an O vacancy with added S near the interface of amorphous HfO2 on amorphous In2O3, 1.0 Å into the amorphous HfO2 from interface 1
functional: HSE06 hybrid DFT
remark: one site in one model; one charge is only metastable; this method missed its lab check
(+2/+1) charge transition level above the VBM of amorphous In2O3: 2.88 eV